Calculated properties

crystal  system  functional  remark  result
the reaction Ru(Me-amd)2(CO)2* → Ru(CH3NC(CH3)NCH2)(Me-amd)(CO)2* + H* on Ru(0001) precovered with 12.6 Si per nm²  1.59 nm² cell, Me-amd: N,N'-dimethylacetamidinate  harmonic transition-state theory on RPBE//rev-vdW-DF2  the layer has a lower arrangement that the search missed; the surface itself rearranges; the search may have missed a lower arrangement of the layer  reactive sticking coefficient at 300 °C (log10) -14.2
dissociation of adsorbed O₂ into 2 adsorbed O atoms on Rh(211) at an EtCp coverage of 1.7 nm⁻²  1.78 nm² cell  harmonic transition-state theory on r2SCAN+rVV10//rev-vdW-DF2  the same calculation in rev-vdW-DF2 missed its lab check on clean surfaces' barriers; any barrier to entering the layer is left out; the slab's lower magnetic state isn't used  base-10 logarithm of the reaction probability per incident gas molecule at 300 °C, if not blocked by the layer 0.0
elementary step HCOOH* → HCO* + OH* over Mo(110) in the presence of 3.6 preadsorbed PF₃ species per nm²  1.12 nm² cell  harmonic transition-state theory on rev-vdW-DF2  this method missed its lab check on clean surfaces' barriers; any barrier to entering the layer is left out  base-10 logarithm of the reaction probability per incident gas molecule at 300 °C, if not blocked by the layer 0.0
O₂* → 2 O* over hfac-covered Ir(111) at an hfac density of 1.9 nm⁻²  1.61 nm² cell, hfac: hexafluoroacetylacetonate  harmonic transition-state theory on rev-vdW-DF2  this method missed its lab check on clean surfaces' barriers; any barrier to entering the layer is left out  base-10 logarithm of the reaction probability per incident gas molecule at 300 °C, if not blocked by the layer 0.0
reaction Sc(N(CH3)2)3* → Sc(N(CH3)2)2* + N(CH3)2* on Al/Sc-terminated Al3Sc(111) precovered with 15.3 Al per nm²  2.03 nm² cell  harmonic transition-state theory on r2SCAN+rVV10//rev-vdW-DF2  the same calculation in rev-vdW-DF2 missed its lab check on clean surfaces' barriers; the surface itself rearranges; only an estimate, as no saddle converged; may be too fast, as any rise to the separated fragments isn't counted  reactive sticking coefficient at 300 °C (log10) 0.0
the reaction Ni(tmeda)Cl2* → NiCl2* + tmeda* on Al/Ni-terminated NiAl(110) precovered with 11.0 H per nm²  1.64 nm² cell, tmeda: tetramethylethylenediamine  harmonic transition-state theory on r2SCAN+rVV10//rev-vdW-DF2  the same calculation in rev-vdW-DF2 missed its lab check on clean surfaces' barriers; any barrier to entering the layer is left out; only an estimate, as no saddle converged; may be too fast, as any rise to the separated fragments isn't counted; may be bound too weakly, as this method favours another spin  base-10 logarithm of the reaction probability per incident gas molecule at 300 °C, if not blocked by the layer 0.0
reaction TiCpCl3* → Ti(cyclo[CCHCHCHCH])Cl3* + H* on Al-terminated Al3Ti(110) precovered with 8.6 Cl per nm²  1.4 nm² cell  harmonic transition-state theory on r2SCAN+rVV10//rev-vdW-DF2  the same calculation in rev-vdW-DF2 missed its lab check on clean surfaces' barriers; the surface itself rearranges; the layer rearranges into a higher form than its reference, and a lower one may exist; may include a further rebuilding of the surface; the layer is metastable; may be too fast, as any rise to the separated fragments isn't counted  base-10 logarithm of the reaction probability per incident gas molecule at 300 °C, if not blocked by the layer -17.9
the reaction SiH3N(CH3)2* → N(CH3)2* + SiH3* on Ni/Si-terminated NiSi(111) precovered with 1.9 (Cp) per nm²  1.54 nm² cell  harmonic transition-state theory on optB88-vdW//rev-vdW-DF2  the same calculation in rev-vdW-DF2 missed its lab check on clean surfaces' barriers; a lower path, on which other bonds change too, may exist; any barrier to entering the layer is left out; may be too fast, as any rise to the separated fragments isn't counted  base-10 logarithm of the reaction probability per incident gas molecule at 300 °C, if not blocked by the layer -2.9
Si₂Cl₆* → SiCl₂SiCl₃* + Cl* on Si-terminated tetragonal MoSi₂(112) with 6.5 Cl/nm² preadsorbed  1.24 nm² cell  harmonic transition-state theory on RPBE//rev-vdW-DF2  the saddle has no imaginary mode on a rigid slab; the surface itself rearranges; the layer rearranges into a higher form than its reference, and a lower one may exist; may include a further rebuilding of the surface; the barrier may be too low, as DFT didn't follow the whole path; may be too fast, as any rise to the separated fragments isn't counted  base-10 logarithm of the reaction probability per incident gas molecule at 300 °C, if not blocked by the layer -28.9